DFT results

| Compound | Symmetry | Case | Theory | Theoretical energy gap [eV] | experiment |
|---|---|---|---|---|---|
| Ca2Ga2S5 | Pbca, No. 61 | - | HSE | 3.67 | - |
| rock-salt PbTe | Fm-3m | - | HSE | 1.18 | band gap = 0.32 eV (298 K) |
| CdAlBiTe | R3m, No. 160 | start: r²SCAN | GW (G0W0 from r²SCAN) | 0.79 | - |
| Pb3WO6 | C2/c, No. 15 | - | HSE | 3.50 | - |